According to DFT (PBE), tetragonal Ba1 O6 Pb1 Ru1 Sn1 (I$\bar{4}$) (remark: doubtful: the cell and its end members may not have kept one structure) has a ΔH$_{mix}$ relative to Pb$_2$RuSnO$_6$ (I4/m) and Ba$_2$RuSnO$_6$ (I4/m) of 4.209 meV/atom.